Simulation summary

Ge1 Se1 Sn2 Te2(11-20) (space group P3m1), 8.5 Å film by WC → calculated smallest direct gap 0.728 eV
BaCa2Sb2 (space group P-3m1), (11-20) surface, 7.6 Å film by PBEsol (remark: doubtful: it includes the strain energy of another functional's geometry) → surface energy 0.73 J/m2
BN (space group P-6m2), sheet, 2 layers by HSE06@PBE (remark: doubtful) → ionization energy 6.68 eV
bcc Ta by PBE → lattice constant a 3.320 Å; vs experiment: a = 3.296 Å (bcc, 293 K)
hcp Al(10-10) (space group P6_3/mmc), 12.4 Å film by MS2 → density of states within about 0.4 eV of the Fermi level 0.470 states/eV per atom
Pd(1 1 0), 9.7 Å film by revPBE → density of states within about 0.2 eV of the Fermi level 2.327 states/eV per atom
tetragonal HfO2(1 0 0), 5.3 Å film by r²SCAN → distance between the film's outermost nuclei 3.745 Å, shortest distance between two atoms 2.024 Å
Fe1 Ni1(11-20) (space group P-6m2), 8.6 Å film by PBEsol → mean distance to the nearest neighbour 2.419 Å, distance between the film's outermost nuclei 7.361 Å, shortest distance between two atoms 2.404 Å
Ge1 O4 Sn1(0 0 1) (space group P2_1/c), 9.8 Å film by HSE06 → electron affinity 6.44 eV
Hf1 N4 Ti2 Zr1(1 0 0) (space group I4/mmm), 8.8 Å film by PBE → work function 2.12 eV
Ge1 S1 Sn1 Te1 (space group R3m), V_Te[0], 28-atom cell, from the pure elements by rev-vdW-DF2 → defect formation energy 2.04 eV
Sn2GeSi (space group P3m1), (11-20) surface, 4.3 Å film, hydrogen-capped by PBE → distance between the film's outermost nuclei other than H 2.303 Å, shortest distance between two atoms other than H 2.415 Å